Compound; Symmetry; Case; Theory; Remark; Result; lab value
GaN: GaN with 2 C and 1 Si added, and 1 Ga and 1 N removed, in charge state +2, structure 0b7c1b; -; -; our DFT code (PBEsol); -; energy from the start -1.52 eV; -
Fe2AlSi3(001) slab; P4/nmm; -; r²SCAN; on (001), with the saddle 0.14 eV below the gas; barrier to splitting gaseous H2 in r2SCAN 0.00 eV; -
SrBiO2Cl; Cmcm; (010) surface; HSE06, with the vacuum from r2SCAN+rVV10; -; "ionisation energy by HSE06 6.60 eV; electron affinity by HSE06 2.09 eV"; -
surface of H2P–Si–NH–Si–OH dimer units; -; -; Quantum ESPRESSO (PBE, equivalent core); -; "O 1s shift 0.15 eV; Si 2p shift of the left atom 0.98 eV; Si 2p shift of the right atom 1.41 eV"; -
PtBe; P6_3/mmc; -; GGA-PBE; -; "density 13.96 g/cm³; energy above competing phases 187 meV/atom; cohesive energy 5.18 eV/atom; states at Fermi level 0.15 per eV per atom"; -
PbLaSnF7; P1; no spin; r²SCAN; -; volume 16 Å³ per atom; -
ZnNiSb2F16; P-1; -; r2SCAN+rVV10; -; net moment 0.0 μB per atom; -
lanthanum copper oxyselenide; P4/nmm; -; r2SCAN+rVV10; -; net moment 0.0 μB per atom; -
CuGaSe2 with 10% CuInSe2, doped with 10^15 cm⁻³ Zn, grown at 580 °C with anion share 1 and copper share 0.8 and 10^0 bar of hydrogen, annealed at 350 °C; -; -; HSE (33% exact exchange) defect energies with mass action; -; "log10 of the holes per cm³ 18.64; log10 of the compensating charge per cm³ 15.35; supersaturation -0.920 eV"; -
TaSbAs; P4/nmm; -; r²SCAN; -; net moment 0.0 μB per atom; -
trirutile magnesium bismuthate; -; -; r2SCANh; -; "calculated least direct gap 0.97 eV; density 7.93 g/cm³"; optical gap 1.61 eV (diffuse reflectance)
V2BC; Cmcm; -; r2SCAN+rVV10; -; volume 9 Å³ per atom; -